Mg on Ga's site next to a vacancy of P in zinc-blende GaP (F-43m) (charge -1, spin 1/2, about Cs symmetry, nucleus: P with 4 Ga at 2.35 to 2.38 Å, 2.38 Å from the atom with the most spin, mean of 2 alike) was studied in DFT-HSE06 (remark: the isotropic part lacks core polarization), where its isotropic ³¹P hyperfine coupling constant equals 135 MHz and its dipolar ³¹P hyperfine coupling T (A∥ = A$_{iso}$ + 2T) equals 18.9 MHz.